CoFe(0 1 0) in Cmmm, film 8.0 angstroms in thickness / PBEsol / near-Fermi-level density of states (DOS, window half-width ≈ 0.2 eV): 0.992 states/eV per atom / spin polarisation in the vicinity of the Fermi level: -66.27 % / largest on-site spin moment: 2.798 μB
palladium(1 1 1) in Fm-3m, film 11.4 angstroms in thickness / PBE / near-Fermi-level density of states (DOS, window half-width ≈ 0.2 eV): 2.312 states/eV per atom
SnCuO<sub>2</sub> in P4mm, 2D form, 3L / LDA (remark: doubtful) / near-Fermi-level density of states (DOS, window half-width ≈ 0.2 eV): 0.402 states/eV per atom
ScTaB<sub>2</sub>(1 0 0) in Pmn2<sub>1</sub>, film 4.7 angstroms in thickness / PBEsol / near-Fermi-level density of states (DOS, window half-width ≈ 0.2 eV): 0.557 states/eV per atom
aluminum(0 0 1) in Fm-3m, film 14.1 angstroms in thickness / LDA / near-Fermi-level density of states (DOS, window half-width ≈ 0.2 eV): 0.447 states/eV per atom
C40 VSi2 in P6422, (0001) surface, 8.4 Å film / PBEsol / near-Fermi-level density of states (DOS, window half-width ≈ 0.2 eV): 0.663 states/eV per atom / spin polarisation in the vicinity of the Fermi level: -7.15 % / largest on-site spin moment: 0.911 μB
CdSn<sub>3</sub>O<sub>4</sub> in Amm2 / r2SCAN / near-Fermi-level density of states (DOS, window half-width ≈ 0.2 eV): 0.024 states/eV per atom
Zr3Si2 in P4/mbm, (100) surface, 10.7 Å film / r2SCAN / near-Fermi-level density of states (DOS, window half-width ≈ 0.2 eV): 0.887 states/eV per atom
Ge<sub>2</sub>P<sub>2</sub>Te in P-3m1, 2D form, 2L / LDA / near-Fermi-level density of states (DOS, window half-width ≈ 0.2 eV): 0.398 states/eV per atom
Zr2SSe2Te in Pm, sheet, 1 layer / vdW-DF-C09 (remark: doubtful) / near-Fermi-level density of states (DOS, window half-width ≈ 0.2 eV): 0.121 states/eV per atom
TiPdSi2 in Pmc21, (010) surface, 9.6 Å film / PBE / near-Fermi-level density of states (DOS, window half-width ≈ 0.2 eV): 0.556 states/eV per atom
TiNiGe<sub>2</sub> in Pmn2<sub>1</sub> / PBE / near-Fermi-level density of states (DOS, window half-width ≈ 0.2 eV): 0.412 states/eV per atom
MoNi(1 0 1) in P4/mmm, film 10.7 angstroms in thickness / vdW-DF-cx / near-Fermi-level density of states (DOS, window half-width ≈ 0.2 eV): 1.008 states/eV per atom
AgCuAl<sub>2</sub>(1 1 0) in Pmmm, film 4.1 angstroms in thickness / LDA (remark: doubtful) / near-Fermi-level density of states (DOS, window half-width ≈ 0.2 eV): 0.407 states/eV per atom
Hg<sub>2</sub>PBr in R3m / PBE / near-Fermi-level density of states (DOS, window half-width ≈ 0.2 eV): 0.122 states/eV per atom
CoCu<sub>2</sub>(0 0 1) in I4/mmm, film 11.0 angstroms in thickness / PBEsol / near-Fermi-level density of states (DOS, window half-width ≈ 0.2 eV): 0.916 states/eV per atom / spin polarisation in the vicinity of the Fermi level: -61.72 % / largest on-site spin moment: 1.591 μB
nickel germanide(0 1 0) in Pmmn, film 6.7 angstroms in thickness / r2SCAN / near-Fermi-level density of states (DOS, window half-width ≈ 0.2 eV): 0.383 states/eV per atom
B27 titanium monosilicide(1 0 0), film 9.7 angstroms in thickness / PBE / near-Fermi-level density of states (DOS, window half-width ≈ 0.2 eV): 0.553 states/eV per atom
L10 PdAu(1 1 0) in P4/mmm, film 6.0 angstroms in thickness / r2SCAN / near-Fermi-level density of states (DOS, window half-width ≈ 0.2 eV): 0.998 states/eV per atom
ordered In<sub>0.2</sub>Ga<sub>0.8</sub> in P4/nbm / PBEsol / near-Fermi-level density of states (DOS, window half-width ≈ 0.2 eV): 0.390 states/eV per atom
Ti3Sn in Cmcm / PBE / near-Fermi-level density of states (DOS, window half-width ≈ 0.2 eV): 0.989 states/eV per atom
ordered W<sub>0.4</sub>Mo<sub>0.6</sub> in C2/m / PBEsol / near-Fermi-level density of states (DOS, window half-width ≈ 0.2 eV): 0.543 states/eV per atom
CoNiSi<sub>4</sub>, (11-20)-oriented film, roughly 9 Å in thickness, a {110} face of the cubic parent, outermost cobalt substituted with ruthenium / PBE / near-Fermi-level density of states (DOS, window half-width ≈ 0.2 eV): 0.381 states/eV per atom
ordered Ni<sub>2</sub>Ge<sub>0.5</sub>Si<sub>0.5</sub>(1 0 0) in Pmn2<sub>1</sub>, film 5.6 angstroms in thickness / LDA / near-Fermi-level density of states (DOS, window half-width ≈ 0.2 eV): 0.637 states/eV per atom